{"compound": "baddeleyite-type HfO₂", "system": "Br substituting for O (Br_O), charge +1, on the O site with 3 Hf at 2.04 to 2.14 Å, atom: Hf with 6 O at 2.03 to 2.23 Å and 1 Br at 2.69 Å, 2.7 Å from the defect", "method": "r2SCAN meta-GGA", "ground-state Bader charge of Hf [e]": 2.60, "change in Hf Bader charge relative to the perfect crystal [e]": -0.05}